Simulation summary

crystal  symmetry  system  theory  remark  result
ordered Sn0.125Ge0.625Si0.25  I-4, #82  Pb replacing Sn, 1 out of 5  PET-OMAD-S (machine-learned potential)  -  substitution energy 0.61 eV
NiSi  C2/m  -  PBEsol+DMFT  -  largest lasting moment of a d shell in the paramagnet 0.034 μB; largest instantaneous moment of a d shell 0.967 μB; mass enhancement of the quasiparticles 1.118
LiBaAs  P-6m2  Sr substituting for Ba, 1 in 8  r²SCAN+D3(BJ)  -  substitution energy 0.11 eV
AsMnOZn  P4/nmm, #129  -  MS-B86bl  doubtful  density of states within about 0.4 eV of the Fermi level 0.323 states/eV per atom